First-principles data

Q: What does r2SCAN+U give for CrP2O7 [P2_1/c]?
A: The nearest neighbours (P–O) is 1.52 Å and the nearest neighbours (Cr–O) is 1.88 Å.

Q: What does DFT-r2SCAN give for Ca3Au4Bi [R-3m]?
A: The nearest neighbours (Ca–Au) is 2.98 Å and the nearest neighbours (Au–Bi) is 3.18 Å.

Q: What does r2SCAN+rVV10 give for CoLa7Cl12 [R-3]?
A: The nearest neighbours (La–Co) is 2.75 Å and the nearest neighbours (La–Cl) is 2.82 Å.

Q: What does DFT-r2SCAN give for PtFe4Ta [F-43m]?
A: The nearest neighbours (Fe–Fe) is 2.38 Å, the nearest neighbours (Fe–Pt) is 2.81 Å and the nearest neighbours (Ta–Fe) is 2.81 Å.

Task: estimate the DFT-r2SCAN result for Sn2RhLa [Cmcm].
Answer: nearest neighbours (Rh–Sn) 2.55 Å and nearest neighbours (La–Sn) 3.46 Å

Q: What does DFT-r2SCAN give for PtGe3P2 [P1]?
A: The nearest neighbours (Ge–P) is 2.32 Å, the nearest neighbours (Pt–P) is 2.42 Å and the nearest neighbours (Ge–Ge) is 2.44 Å.

Q: What does r2SCAN+rVV10 give for C15H12ClN3O5 [P2_1]?
A: The nearest neighbours (C–Cl) is 1.74 Å.

Q: What does DFT-r2SCAN give for PaAg5S5 [C2/m]?
A: The nearest neighbours (Ag–S) is 2.44 Å and the nearest neighbours (Pa–S) is 2.60 Å.

Task: estimate the DFT-r2SCAN result for Bi2Dy4S9 [Pnma].
Answer: nearest neighbours (Bi–S) 2.63 Å and nearest neighbours (Dy–S) 2.70 Å

Q: What does r2SCAN+rVV10 give for cerium diantimonide [Cmce]?
A: The nearest neighbours (Sb–Sb) is 2.84 Å and the nearest neighbours (Ce–Sb) is 3.17 Å.

Q: What does DFT-r2SCAN give for LiCdZnF6 [P42nm]?
A: The nearest neighbours (Zn–F) is 1.93 Å, the nearest neighbours (Li–F) is 2.00 Å and the nearest neighbours (Cd–F) is 2.13 Å.

Q: What does r2SCAN+U give for NaLiCe2Br8 [P2/m]?
A: The nearest neighbours (Li–Br) is 2.77 Å, the nearest neighbours (Ce–Br) is 2.87 Å and the nearest neighbours (Na–Br) is 2.97 Å.